First-principles data

revTPSS run on Hf2MoPd (P4/mmm) finished: E_f = -0.46 eV per atom
HSE06 run on Ta2W (P4/nmm) finished: E_f = -0.05 eV per atom
r2SCAN+SOC run on InGa2AlP2As2 (Cm) finished: E_f = -0.49 eV per atom
PET-MAD-S 1.6 (machine-learned potential) run on Na2InScS4 (P-3m1) finished: E_f = -1.58 eV per atom
HSE06 run on Hf4CoSi (I422) (remark: doubtful: it includes the strain energy of another functional's geometry) finished: E_f = -0.34 eV per atom
HSE06 run on AgCuSc2Se4 (I-42m) finished: E_f = -1.18 eV per atom
MS-B86bl run on ScZrRuPt (F-43m) finished: E_f = -0.86 eV per atom
HSE06 run on BaCa3Se4 (P63/mmc) finished: E_f = -2.20 eV per atom
r²SCAN run on Ba4LiZn3Ge4 (I-42m) finished: E_f = -0.56 eV per atom
MS2 run on Sn2SiGe3 (P3m1) (remark: doubtful: it includes the strain energy of another functional's geometry) finished: E_f = 0.10 eV per atom
vdW-DF run on ScIn2N3 (Imm2) (remark: doubtful: it includes the strain energy of another functional's geometry) finished: E_f = -0.63 eV per atom
SCAN+rVV10 run on Hf3SiC (Cmcm) (remark: doubtful: it includes the strain energy of another functional's geometry) finished: E_f = -0.86 eV per atom
HSE06 run on ScTiFe4 (F-43m) (remark: doubtful: it includes the strain energy of another functional's geometry) finished: E_f = -0.17 eV per atom
HSE06 run on Ta2WSi6 (C222) finished: E_f = -0.45 eV per atom
LDA run on Ni2CuMg3 (P-3m1) finished: E_f = -0.11 eV per atom
optB86b-vdW run on HfPdGe (P63mc) finished: E_f = -0.75 eV per atom
PBEsol run on Sr2LaNbO6 (Fm-3m) finished: E_f = -2.95 eV per atom
SCAN+rVV10 run on Mg2Zn2S3Te (P3m1) finished: E_f = -1.06 eV per atom
vdW-DF3-opt1 run on YPdSi2 (R-3m) finished: E_f = -0.78 eV per atom
PBEsol run on Sc3In2YN6 (P-3m1) finished: E_f = -1.24 eV per atom
r²SCAN run on Hf4Nb4Ni3Pd (I4mm) finished: E_f = -0.24 eV per atom
MACE-MPA-0 (machine-learned potential) run on CaCo2GeP (I4mm) finished: E_f = -0.70 eV per atom
LAK run on MgInBr2Cl (P4/mmm) finished: E_f = -1.59 eV per atom
r²SCAN run on La6Zn4AlIn (I4/mmm) finished: E_f = -0.38 eV per atom
r²SCAN run on In3Al2AsSb4 (R3m) finished: E_f = -0.28 eV per atom
vdW-DF-cx run on AlLa3Y2 (P4/mmm) (remark: doubtful: it includes the strain energy of another functional's geometry) finished: E_f = -0.08 eV per atom
WC run on LaRuP (P63/mmc) finished: E_f = -0.96 eV per atom
r2SCAN+SOC run on MgPt2Cd (I4/mmm) finished: E_f = -0.61 eV per atom
HSE06 run on Sc3GaN (P63/mmc) finished: E_f = -1.13 eV per atom
HSE06 run on MgZn5S2Te4 (P3m1) finished: E_f = -0.73 eV per atom
PBEsol run on CuHg2GaS4 (I-4) finished: E_f = -0.41 eV per atom
mBEEF run on NaInAs2O7 (C2) finished: E_f = -1.72 eV per atom